Computed values

Within HSE06, BaSrAg2Sb2 (P-3m1) is found to have a computed max. energy gap near EF of 0.495 eV and a computed E_LUMO − E_HOMO of 0.495 eV.

A neutral P vacancy defect (Vac_P) (site 2 of 2) in monoclinic ordered InP₀.₅As₀.₅ (No. 9) (32-atom cell, from the pure elements) was studied in LDA (remark: doubtful: it includes the strain energy of another functional's geometry), where its defect formation enthalpy ΔHf equals 2.65 eV.

tetragonal Pd₄La₂As₃Te (No. 115) was studied in HISS, where its density of states N(E) averaged over approximately EF ± 0.4 eV equals 0.363 states/eV per atom.

Within HSE06, tetragonal AlIr₂Mo (No. 123) is found to have a computed bandgap of 0.00 eV.

Within r2SCAN, trigonal GaGeO₃ (No. 162) is found to have a unit cell dimension a of 4.968 Å and a lattice parameter c of 5.851 Å.

tetragonal WTa₄ (No. 87) was studied in PET-OMat-S (machine-learned potential), where its average volume per atom equals 17.8 Å³ per atom.

rhombohedral FeYGe₂ (No. 166) was studied in r2SCAN (remark: not the ground state; doubtful), where its formation energy per atom equals -0.44 eV/atom.

orthorhombic InAlScTe₄ (No. 74) was studied in PBEsol, where its formation energy per atom equals -0.57 eV/atom.

monoclinic ordered Ga₀.₅Al₀.₅Sb₀.₅As₀.₅ (No. 8) was studied in PBEsol, where its average volume per atom equals 25.7 Å³ per atom.

Within r2SCAN, a neutral Ni vacancy defect (Vac_Ni) (next to 4 Fe, 4 Ni and 4 Pt) in orthorhombic Ni₃Pt₂Fe₃ (No. 47) (32-atom cell) is found to have a mean outward NN displacement Δr around the defect of -0.009 Å and a maximum host-atom displacement of 0.049 Å.

An Al substitutional on In (Al_In) in hexagonal InAuTi₄C₂ (No. 187) (1 in 4) was studied in HSE06, where its energy of substitution equals -0.13 eV.

Within HSE06, monoclinic Pt₄Sr₃Ge₂ (No. 12) is found to have a computed bandgap of 0.00 eV.

the cubic TlHgKTe(110) surface (No. 216) (8.5 Å film) was studied in TASK (remark: doubtful: the cells may differ in a second way, such as a distortion that only some of them made, so their differences needn't come from the stated change), where its conduction band minimum below the vacuum level equals 1.99 eV.

Within PBEsol, Ba2Au5Ga (I4mm) is found to have a density of states N(E) averaged over approximately EF ± 0.2 eV of 0.387 states/eV per atom.

Within r²SCAN+SOC, the orthorhombic Au₃Pd₂La₃(010) surface (No. 63) (10.5 Å film) (remark: doubtful: it includes the strain energy of another functional's geometry) is found to have a surface energy of 0.92 J/m2.

Within PBEsol, Sr2Ca2MgIn3 (R3m) is found to have a bulk modulus B0 of 32 GPa.